With r2SCAN+rVV10, we obtain for a (0001) slab of In2SeS [No. 156] a γ_surf of 0.1 J/m². Calculations on BaNb2MoO6 [No. 63] with G0W0@r2SCAN (with r2SCAN's spin-orbit coupling added) yield a calculated direct bandgap Eg,dir (G0W0 with SOC) of 2.01 eV and a calculated Eg,dir − Eg (G0W0+SOC) of 0.00 eV. Calculations on Ni4Be3Si [No. 166] with DFT (r2SCAN) yield a cell volume per atom of 9 Å³ per atom. Calculations on a V_S center in Rb2KHgInTeS3 [No. 14] with the study of a defect in HSE06 (with r2SCAN's lattice and size correction) yield a donor level below the CBM (HSE06) of 1.90 eV, a HSE06 defect acceptor level above the VBM of 2.28 eV and a distance of the deepest anion-vacancy transition level from the closest band edge in HSE06 of 0.54 eV. With r2SCAN+rVV10, we obtain for MgIn2SnN4 [No. 31] a calculated E_gap of 0.9 eV. Calculations on a (111) slab of Ti2FeCo [No. 225] with DFT (r2SCAN) yield a workfunction of 3.8 eV. With r2SCAN+rVV10, we obtain for Mg2OsBr6 [No. 148] a cell volume per atom of 25 Å³ per atom. Calculations on a (311) slab of LiSn4S8 [No. 216] with DFT (r2SCAN) yield a γ_surf of 0.2 J/m². With DFT (r2SCAN), we obtain for a (101) slab of Fe4AlSi3 [No. 123] (spin-restricted) a γ_surf of 2.9 J/m². With DFT (r2SCAN), we obtain for a (02-21) slab of bismuth orthoborate [No. 148] a γ_surf of 0.2 J/m². Calculations on Cd3ZnO4 [No. 31] with hybrid DFT (HSE06) yield a net magnetic moment μ of 0.0 Bohr magnetons per atom. Calculations on Li3CaLuSiN4 [P21/m] with r2SCAN+U ΔSCF, scaled to measurement yield a predicted lowest Ce³⁺ 4f → 5d excitation energy of 1.89 eV. Calculations on Sr15LaBiCr15O64 [No. 81] with DFT (r2SCAN) yield a net magnetic moment μ of 0.0 Bohr magnetons per atom. With r2SCAN+rVV10, we obtain for a (001) slab of CsCdZn3Ga3Al2Te3Se9 [No. 1] a γ_surf of 0.6 J/m². With DFT (r2SCAN), we obtain for HfSn3O8 [Pmma] an E_f of -2.3 eV/atom. With r2SCAN+U, we obtain for Na3MoO5 [No. 138] (remark: the magnetic order is undecided) a net magnetic moment μ of 0.1 Bohr magnetons per atom.